| Crystal | Symmetry | Method | Volume per atom [Å3/atom] |
|---|---|---|---|
| CaPb2SnTe4 | P2/m | SevenNet-l3i5 (machine-learned potential) | 34.4 |